Task: estimate the r2SCAN+rVV10 result for HfGe₂(010) (Cmcm)/Cs₂S(100) (Pnma) (remark: this method failed a lab check: work of separation).
Answer: work of separation 0.52 J/m²

Task: estimate the r2SCAN+rVV10 result for YSi₂(001) (I4₁/amd)/MoS₂(0001) (R3m) (remark: this method failed a lab check: work of separation).
Answer: work of separation 0.35 J/m²

Q: What does r2SCAN+rVV10 give for La₂Hf₂O₇(110) (Fd3̄m)/BaTe₃(100) (P4̄2₁m)?
A: The work of separation is 0.49 J/m², the shortest distance across is 2.35 Å and the interface dipole is -1.39 eV.

Task: estimate the r2SCAN+rVV10 result for La(100) (Fm3̄m)/HfTe₃(001) (P2₁/m).
Answer: work of separation 1.82 J/m², shortest distance across 3.12 Å and contact potential -2.14 eV